Task: estimate the r²SCAN+rVV10 result for monoclinic NaTcCl5 (#15).
Answer: effective mass of electrons along the crystallographic c axis 0.61 m0 and electron effective mass perpendicular to the bc plane 33 m0

Task: estimate the r2SCAN result for tetragonal Ba3Pa2As2O5 (#139).
Answer: electron mass m* in the basal (ab) plane 11 m0

Q: What does r²SCAN+rVV10 give for Cs3RbCu2As2 (Pm)?
A: The electron effective mass along the b axis is 0.37 m0, the effective electron mass at 17° to the ab-plane normal is 0.39 m0 and the electron m* at 17° relative to the a axis is 0.52 m0.

Task: estimate the r²SCAN+U result for SrBiMnFeO6 (R3).
Answer: electron mass m* in the basal (ab) plane 0.84 m0 and effective mass of electrons along the crystallographic c axis 0.75 m0

Q: What does r2SCAN give for CdRhNpO6 (P-31c)?
A: The electron mass m* in the basal (ab) plane is 6.6 m0 and the effective mass of electrons along the crystallographic c axis is 20 m0.

Task: estimate the r2SCAN result for Ba2ThP2N6 (R-3m).
Answer: electron mass m* in the basal (ab) plane 0.66 m0 and effective mass of electrons along the crystallographic c axis 0.65 m0

Q: What does r2SCAN give for trigonal Sc2O2Se (#164)?
A: The electron mass m* in the basal (ab) plane is 0.70 m0 and the effective mass of electrons along the crystallographic c axis is 1.1 m0.

Task: estimate the r2SCAN result for K2CuFe(CN)6 (C2/m).
Answer: electron effective mass along the b axis 7.6 m0

Task: estimate the r2SCAN result for monoclinic Li3Ca2OsO6 (#12).
Answer: electron effective mass along a 3.7 m0

Task: estimate the r²SCAN+rVV10 result for triclinic C18H36N8O8S2 (#2).
Answer: electron effective mass along a 1.9 m0 and effective electron mass along a direction 6° from [010] 8.8 m0

Q: What does r2SCAN give for tetragonal Zr3Pt4Sb4 (#121)?
A: The electron mass m* in the basal (ab) plane is 0.59 m0 and the effective mass of electrons along the crystallographic c axis is 0.92 m0.

Q: What does r²SCAN+rVV10 give for monoclinic K2TcI2Cl4 (#12)?
A: The electron effective mass m_e* at 26° to [101] is 4.3 m0, the electron effective mass along the b axis is 7.4 m0 and the electron effective mass m_e* at 6° to [10−1] is 9.3 m0.